Calculated properties

We ran DFT-r2SCAN on Ba2Au6InSi [R-3m] and found that its Ba 5p PDOS per atom integrated over occupied states is 6.0, its occupied Ba 5p band center relative to the Fermi level is -14.25 eV, its Au 5d PDOS per atom integrated over occupied states is 9.7, its occupied Au 5d band center relative to the Fermi level is -4.81 eV, its In 5s PDOS per atom integrated over occupied states is 1.4 and its occupied In 5s band center relative to the Fermi level is -6.47 eV.

When CsCuRhF₆ [Imma] is calculated with DFT-r2SCAN, the m*_DOS (electrons) is 8.2 m₀, the effective density of states at the conduction band edge at room temperature is 5.9e+20 cm^-3, the spacing of the two lowest conduction bands in the spin channel of the CBM is 0.42 eV, the hole effective mass m_p* is 5.5 m₀, the hole density-of-states effective mass is 4.9 m₀ and the 300 K effective density of valence-band states N_V is 2.8e+20 cm^-3.

When Ca4GaAl3 [Pmm2] is calculated with DFT-r2SCAN, the imaginary dielectric function ε_2 (interband only) at 0.5 eV is 12, the imaginary dielectric function ε_2 (interband only) at 0.75 eV is 14, the imaginary dielectric function ε_2 (interband only) at 1 eV is 21, the imaginary dielectric function ε_2 (interband only) at 1.25 eV is 25, the imaginary dielectric function ε_2 (interband only) at 1.5 eV is 29 and the imaginary dielectric function ε_2 (interband only) at 2 eV is 13.

We ran r2SCAN+rVV10 on Fr₂AgScCl₆ [Fm3̄m] and found that its volume per atom is 28.4 Å^3/atom.